Computed values

At the r²SCAN+rVV10 level, the (100) surface of half-Heusler MgNiSb (no spin) shows a workfunction of 4.1 eV.

At the r2SCAN meta-GGA level, Ca₂LaYGa₂O₈ [No. 11] shows a calculated bandgap energy of 4.0 eV.

At the r2SCAN meta-GGA level, UOTe [P4/nmm] shows a heat of formation of -2.4 eV/atom.

At the DFT (PBEsol) level, YZrCo₂ [No. 38] shows a ρ_calc of 7.13 g/cm^3, a formation energy with respect to competing phases of 85 meV per atom and a DOS at the Fermi level of 0.74 per eV per atom.

According to r2SCAN meta-GGA, Y₂AuAlO₅ [No. 187] (remark: or more) has a highest hole effective mass in any crystal direction of 50 mₑ.

According to r2SCAN meta-GGA, the (110) surface of NaSr₅Zn₆O₁₂ [No. 4] has a surface formation energy of 0.9 J/m2.

At the r2SCAN meta-GGA level, Ca₃Pd₁₅Bi₂ [No. 187] shows a cell volume per atom of 17 Å3/atom.

At the r²SCAN+rVV10 level, Zn₁₁Fe₄PtI₃₂ [No. 1] shows a magnetization M of 0.0 μB/atom.

At the r²SCAN+rVV10 level, Gd₃NTe₃ [No. 14] shows a modulus of rigidity of 21 GPa and an elastic modulus (E) of 56 GPa.

According to DFT (PBEsol), the (100) surface of AcNi2As2 [Pnma] (no spin) has a workfunction of 4.4 eV.

At the r2SCAN meta-GGA level, Cd₄PoSe₃ [No. 121] (elements: metals) shows a minimum anti-site pair energy of 3.44 eV.

According to r2SCAN meta-GGA, BaCu₂SnS₄ [No. 20] has a magnetization M of 0.0 μB/atom.